HfRhBi [P63mc] by r2SCAN, with independent particles → imaginary refractive index k of the film at 365 nm 3.00, 365 nm refractive index (RI) of the film 3.05
Y3Zn2Al2Si4P [R3m] by r2SCAN, with independent particles → imaginary refractive index k of the film at 365 nm 2.69, 365 nm refractive index (RI) of the film 3.23
Ru4Nb10O7 [P4/mmm] by r2SCAN, with independent particles → imaginary refractive index k of the film at 365 nm 2.94, 365 nm refractive index (RI) of the film 2.81
Sc3PtAu2Si2Sb [Imm2] by r2SCAN with the gap of HSE06, with independent particles → imaginary refractive index k of the film at 365 nm 2.82, 365 nm refractive index (RI) of the film 3.27
Hf2Pt2InSb [I-42d] by r2SCAN with the gap of HSE06, with independent particles → imaginary refractive index k of the film at 365 nm 2.88, 365 nm refractive index (RI) of the film 3.80
Bi3Ir8Sb5Se5S3 [R3] by r2SCAN with the gap of HSE06, with independent particles → imaginary refractive index k of the film at 365 nm 2.40, 365 nm refractive index (RI) of the film 4.05
CaTaNbO6 [Pna21] by r2SCAN with the gap of HSE06, with independent particles → imaginary refractive index k of the film at 365 nm 0.00, 365 nm refractive index (RI) of the film 2.31
Sb4Se5S [P21] by r2SCAN+rVV10 with the gap of HSE06, with independent particles → imaginary refractive index k of the film at 365 nm 1.85, 365 nm refractive index (RI) of the film 4.15
Bi2O2Te (bismuth oxytelluride) [I4/mmm] by r2SCAN with the gap of HSE06, with independent particles → imaginary refractive index k of the film at 365 nm 2.23, 365 nm refractive index (RI) of the film 3.77
Ta2ReAu3 [P4/nmm] by r2SCAN, with independent particles → imaginary refractive index k of the film at 365 nm 3.14, 365 nm refractive index (RI) of the film 3.48
Re8CuAl5 [P4mm] by r2SCAN, with independent particles → imaginary refractive index k of the film at 365 nm 3.14, 365 nm refractive index (RI) of the film 4.12
RuWO4 [P21212] by r2SCAN+U with the gap of HSE06, with independent particles → imaginary refractive index k of the film at 365 nm 1.87, 365 nm refractive index (RI) of the film 3.43
Bi2PoO2 [I4/mmm] by r2SCAN, with independent particles → imaginary refractive index k of the film at 365 nm 2.41, 365 nm refractive index (RI) of the film 3.25
TaMo4N3 [P-6m2] by r2SCAN, with independent particles → imaginary refractive index k of the film at 365 nm 2.74, 365 nm refractive index (RI) of the film 3.43
Mo3Al2Ge4 [C2] by r2SCAN, with independent particles → imaginary refractive index k of the film at 365 nm 2.45, 365 nm refractive index (RI) of the film 3.88
NiPtRh2O6 [R3] by r2SCAN+U with the gap of HSE06, with independent particles → imaginary refractive index k of the film at 365 nm 0.97, 365 nm refractive index (RI) of the film 4.20
Hf2TaPt6 [P4/mmm] by r2SCAN, with independent particles → imaginary refractive index k of the film at 365 nm 3.20, 365 nm refractive index (RI) of the film 3.05
Li2Ti4O9 [P21/m] by r2SCAN with the gap of HSE06, with independent particles → imaginary refractive index k of the film at 365 nm 0.00, 365 nm refractive index (RI) of the film 2.24
Cu3AsSe3S [Cm] by r2SCAN, with independent particles → imaginary refractive index k of the film at 365 nm 1.62, 365 nm refractive index (RI) of the film 2.42
NiPd3O6 [Pbam] by r2SCAN+U with the gap of HSE06, with independent particles → imaginary refractive index k of the film at 365 nm 2.02, 365 nm refractive index (RI) of the film 3.35
YScSnSe4 [R3m] by r2SCAN+rVV10 with the gap of HSE06, with independent particles → imaginary refractive index k of the film at 365 nm 2.11, 365 nm refractive index (RI) of the film 4.18
Y3GaN2 [P63/mmc] by r2SCAN, with independent particles → imaginary refractive index k of the film at 365 nm 1.27, 365 nm refractive index (RI) of the film 1.99
TmGeO [P63mc] by r2SCAN with the gap of HSE06, with independent particles → imaginary refractive index k of the film at 365 nm 1.82, 365 nm refractive index (RI) of the film 4.13
Nb3Sb2Te5 [I-43m] by r2SCAN with the gap of HSE06, with independent particles → imaginary refractive index k of the film at 365 nm 3.37, 365 nm refractive index (RI) of the film 4.00